{"formula": "hexagonal YSH", "sg": "P63/mmc", "case": "+2% biaxial strain in the (11-20) plane", "xc": "SCAN+rVV10", "volume per atom [Å³/atom]": 15}